compound & case & method & remark & band position (harmonic approximation) [cm-1] \\
\hline
(101)-oriented alpha-cristobalite SiO$_2$ with 4.9 Q3 Si-OH surface sites per nm² & band of the bend of OH bonded to Hf and Si (one mode per cell) at the reacting site after the step O-HfCl3* + H2O2 → O-HfCl2(OOH)* + HCl (earlier: HfCl4 binds at O-H and loses Cl as HCl), cell covering 1.6 square nanometres & rev-vdW-DF2 & such values missed their lab check in r2SCAN+rVV10; the product may have lower forms & 1184 \\